crystal  symmetry  method  atomic volume [Å³/atom]
Ag₂CuFrSTe  Cm  DFT-PBEsol  33.1